Computed values

- Ge₃Si₃N₈ [R3, No. 146], Al(Si), sublattice concentration 1/6: PBE unit-cell edge length a 9.503 angstrom, lattice parameter c 5.823 angstrom, mean dopant-site bond length (CN = 4) 1.890 angstrom, relative change in volume per atom 1.548 %
- Mo₂S₃Se [Pmn2₁, No. 31]: PBE+D3(BJ) unit-cell edge length a 3.179 angstrom, lattice parameter b 12.28 angstrom, lattice parameter c 5.499 angstrom
- K2Mg2SbAs [C2/c]: r2SCAN unit-cell edge length a 9.383 angstrom, lattice parameter b 16.06 angstrom, lattice parameter c 6.619 angstrom
- IrNiGe2 [Pmn21]: PBE unit-cell edge length a 3.629 angstrom, lattice parameter b 5.388 angstrom, lattice parameter c 6.146 angstrom, calculated density 10.95 g/cm³, mean NN distance 2.430 angstrom, shortest interatomic contact 2.430 angstrom
- indium monochloride (InCl) [Cmcm, No. 63]: r2SCAN unit-cell edge length a 4.291 angstrom, lattice parameter c 4.445 angstrom, calculated density 4.241 g/cm³, mean NN distance 2.820 angstrom, shortest interatomic contact 2.820 angstrom [measured: density 4.18 g/cm³ (red form)]
- GeSiO₄ [Cmmm, No. 65], N(O) (next to 1 Ge and 2 Si), 12.5% N doping, +2% biaxial strain in the (001) plane ({001} in the parent tetragonal cell): PBEsol unit-cell edge length a 6.183 angstrom, lattice parameter b 6.252 angstrom, lattice parameter c 2.798 angstrom, mean dopant-site bond length (CN = 3) 1.883 angstrom, relative change in volume per atom 1.037 %
- Co₃Ge₂ [P6̄m2, No. 187]: PBEsol unit-cell edge length a 3.873 angstrom, lattice parameter c 4.794 angstrom, calculated density 8.587 g/cm³, mean NN distance 2.303 angstrom, shortest interatomic contact 2.236 angstrom
- Ge [Ia-3]: LDA unit-cell edge length a 6.883 angstrom, calculated density 5.918 g/cm³, mean NN distance 2.433 angstrom, d_min (non-H atoms only) 2.433 angstrom [measured: a = 6.932 Å (BC8, 298 K, metastable, recovered from high pressure, powder X-ray diffraction), density 5846 kg/m³ (δ, cubic, metastable, decompressed from high pressure)]
- Hf4PtCd [C2/m]: PBEsol unit-cell edge length a 11.71 angstrom, lattice parameter b 3.250 angstrom, lattice parameter c 6.487 angstrom, calculated density 14.27 g/cm³, mean NN distance 2.900 angstrom, β (conventional cell) 105.6 °
- 6H-zinc(II) sulfide, Li(Zn) (site 2 of 3), sublattice concentration 1/18: PBEsol unit-cell edge length a 3.788 angstrom, lattice parameter c 18.59 angstrom, mean dopant-site bond length (CN = 4) 2.356 angstrom, relative change in volume per atom -0.106 %
- As2Te3, Se substituting for As (6-fold site) in a sheet, 1 in 12: PBEsol unit-cell edge length a 4.046 angstrom, lattice parameter b 9.993 angstrom, thickness excluding van der Waals radii 5.908 angstrom, mean dopant-site bond length (CN = 6) 2.859 angstrom, ΔA_atom/A_atom 1.558 %
- antimony selenide iodide (SbSeI) [Pnma, No. 62], Br(I), sublattice concentration 1/8: PBE+D3(BJ) unit-cell edge length a 8.598 angstrom, lattice parameter b 4.096 angstrom, lattice parameter c 10.38 angstrom, mean dopant-site bond length (CN = 2) 2.978 angstrom, relative change in volume per atom -0.921 %